Computed values

According to rev-vdW-DF2, the TS geometry for migration of atomic phosphorus into Rh(111) (phosphorus at 1.8 atoms/nm², between the lowest-energy surface site and the lowest-energy site 2.15–4.3 Å deep) (remark: the saddle leads to a state with a displaced host atom) has a P vibrational frequency (lower of two transverse modes, frozen lattice) of 323 1/cm and a higher frequency of the two P modes orthogonal to the reaction coordinate in a rigid host of 464 1/cm.